DFT results

| Compound | Symmetry | System | Functional | Remark | Result |
|---|---|---|---|---|---|
| Ge5Sn3 | Pmm2 | - | TPSS | doubtful | density of states within about 0.2 eV of the Fermi energy 0.041 states/eV per atom |
| FeB-type titanium monosilicide | Pnma | under biaxial strain of +3% in the (001) plane | r2SCAN meta-GGA | - | density of states within about 0.2 eV of the Fermi energy 0.280 states/eV per atom |
| ZnAg3 | Cmmm | - | DFT-LDA | - | density of states within about 0.2 eV of the Fermi energy 0.234 states/eV per atom; average Fermi velocity 11.29 10⁵ m/s; G_VRH 34.74 GPa; VRH Young's modulus 95.97 GPa; Poisson's ratio from the Hill-averaged bulk and shear moduli 0.381; polycrystalline longitudinal sound velocity 4.158 km s⁻¹ |
| AuGaOS | P3m1 | - | DFT (PBEsol) | - | density of states within about 0.2 eV of the Fermi energy 0.481 states/eV per atom; average Fermi velocity 2.463 10⁵ m/s |
| K2NiF4-type Sr2MoO4 | - | ε_[110] = -2.4%, uniaxial | WC | - | density of states within about 0.2 eV of the Fermi energy 0.332 states/eV per atom |
| Mn2IrCo | C2/m | pressure: 2.5 GPa | DFT (PBEsol) | not the ground state | density of states within about 0.2 eV of the Fermi energy 1.454 states/eV per atom; average Fermi velocity 2.847 10⁵ m/s; spin polarisation of the electronic states near the Fermi level -9.54 %; largest on-site spin moment 0.399 Bohr magnetons |
| ThCr2Si2-type KNi2Se2 | I4/mmm | at 1.5 GPa | r2SCAN meta-GGA | - | density of states within about 0.2 eV of the Fermi energy 1.052 states/eV per atom |
| TaNbAsP | P3m1 | - | RPBE | - | density of states within about 0.2 eV of the Fermi energy 0.192 states/eV per atom |
| Bi2RuAlO6 | I4/m | - | LDA+U | - | density of states within about 0.2 eV of the Fermi energy 0.525 states/eV per atom; spin polarisation of the electronic states near the Fermi level -71.83 %; largest on-site spin moment 0.763 Bohr magnetons |
| RhAl3 | Pm-3m | - | DFT-LDA | - | density of states within about 0.2 eV of the Fermi energy 0.303 states/eV per atom; average Fermi velocity 6.334 10⁵ m/s; G_VRH 53.43 GPa; VRH Young's modulus 143.8 GPa; C11 226.3 GPa; C12 119.1 GPa |
| copper indium oxide | P4mm | - | DFT (PBEsol) | - | density of states within about 0.2 eV of the Fermi energy 0.368 states/eV per atom; average Fermi velocity 4.912 10⁵ m/s |
| Cu7In3 | C2 | - | DFT (PBEsol) | - | density of states within about 0.2 eV of the Fermi energy 0.257 states/eV per atom |
| molybdenum mononitride | P63/mmc | [1-100], [0001] shear strain component = +3.6% | vdW-DF2 | - | density of states within about 0.2 eV of the Fermi energy 0.466 states/eV per atom; energy relative to the unstrained structure 7.161 meV atom⁻¹; shearing stress 5.590 GPa |
| KFe2BiAs | I4mm | under biaxial strain of +2.25% in the (100) plane | WC | - | density of states within about 0.2 eV of the Fermi energy 0.456 states/eV per atom; spin polarisation of the electronic states near the Fermi level 9.08 %; largest on-site spin moment 2.128 Bohr magnetons; half-trace of the in-plane stress tensor (compression negative) 0.116 GPa |
| NbAg5Sn2 | Pmm2 | - | DFT (PBEsol) | - | density of states within about 0.2 eV of the Fermi energy 0.528 states/eV per atom |
| CoNiAu2Sn4 | P2/m | under biaxial strain of +3% in the (100) plane | DFT (PBEsol) | - | density of states within about 0.2 eV of the Fermi energy 0.516 states/eV per atom; energy relative to the unstrained structure 19.50 meV atom⁻¹; half-trace of the in-plane stress tensor (compression negative) 5.376 GPa |
| Cu6Zn | R-3m | biaxially strained by +3% in the (0001) plane, cell otherwise fixed | DFT (PBE) | - | density of states within about 0.2 eV of the Fermi energy 0.293 states/eV per atom |
| PdPtTe2Se2 | P2/m | constrained to the PdNiTe2Se2 lattice | r2SCAN meta-GGA | - | density of states within about 0.2 eV of the Fermi energy 0.396 states/eV per atom |
| Cu3Al | P4/mmm | ε_[001] = -3%, uniaxial | r2SCAN meta-GGA | - | density of states within about 0.2 eV of the Fermi energy 0.287 states/eV per atom; average Fermi velocity 10.53 10⁵ m/s |
| Ti4In2CN | P-3m1 | ε_[11-20] = +3%, uniaxial | DFT-LDA | - | density of states within about 0.2 eV of the Fermi energy 0.385 states/eV per atom |
| Si4GeC3 | P-43m | +1% biaxial strain in the (001) plane | DFT (PBEsol) | doubtful | density of states within about 0.2 eV of the Fermi energy 0.119 states/eV per atom |
| Na2YBiSb | P4/nmm | - | DFT (PBE) | - | density of states within about 0.2 eV of the Fermi energy 0.168 states/eV per atom |
| TiSb | F-43m | - | r2SCAN meta-GGA | - | density of states within about 0.2 eV of the Fermi energy 1.239 states/eV per atom; average Fermi velocity 2.362 10⁵ m/s; energy relative to the P63/mmc phase 705.1 meV atom⁻¹ |
| rock-salt lanthanum arsenide | Fm-3m | uniaxially strained by +1% along [111], zero transverse strain | WC | doubtful | density of states within about 0.2 eV of the Fermi energy 0.110 states/eV per atom |
| HgPbO3 | R32 | under biaxial strain of -1% in the (0001) plane | DFT (PBE) | doubtful | density of states within about 0.2 eV of the Fermi energy 0.149 states/eV per atom |
| WNbCo6 | P-6m2 | - | WC | - | density of states within about 0.2 eV of the Fermi energy 1.004 states/eV per atom; largest on-site spin moment 0.000 Bohr magnetons |
| D1a MoNi4 | - | under biaxial strain of +1.5% in the (001) plane | DFT (PBE) | - | density of states within about 0.2 eV of the Fermi energy 1.045 states/eV per atom; energy relative to the unstrained structure 3.460 meV atom⁻¹; half-trace of the in-plane stress tensor (compression negative) 3.339 GPa |
| Ni2CuAg | Amm2 | - | DFT (PBE) | doubtful | density of states within about 0.2 eV of the Fermi energy 1.050 states/eV per atom; spin polarisation of the electronic states near the Fermi level -39.09 % |
| LiMgAgSn | F-43m | - | r2SCAN meta-GGA | - | density of states within about 0.2 eV of the Fermi energy 0.170 states/eV per atom; average Fermi velocity 8.950 10⁵ m/s |
| Nb2AlC MAX phase | P63/mmc | - | DFT (PBE) | - | density of states within about 0.2 eV of the Fermi energy 0.404 states/eV per atom |
| RuRhCo2 | P3m1 | -1.5% biaxial strain in the (0001) plane | DFT (PBEsol) | - | density of states within about 0.2 eV of the Fermi energy 1.037 states/eV per atom; average Fermi velocity 3.727 10⁵ m/s; spin polarisation of the electronic states near the Fermi level -5.71 %; largest on-site spin moment 1.667 Bohr magnetons; energy relative to the unstrained structure 9.959 meV atom⁻¹; half-trace of the in-plane stress tensor (compression negative) -9.006 GPa |
| PdCoSi2 | Pmn21 | - | r2SCAN meta-GGA | - | density of states within about 0.2 eV of the Fermi energy 0.304 states/eV per atom |